First-principles data

According to r²SCAN+rVV10, the etch step *SbH + HBr(g) → Br (on 1 Ga) + *SbH-H (HBr splitting its H-Br bond; once the site has reacted with 1 HBr) on adsorbate-free GaSb(110) (1.58 nm² surface cell) has a new Sb-H bond length in the product of 1.75 Å.